Simulation summary

r2SCAN with semicore states gives an O atom (bonded to 2 In and 1 Ga at 1.85 to 2.21 Å) in amorphous In-Ga-Zn oxide (In:Ga:Zn = 2:3:1) (defect-free, quenched sample 3) (remark: such values missed their lab check; a learned potential made the glass) an oxygen-17 quadrupolar coupling C_Q of 4.73 MHz.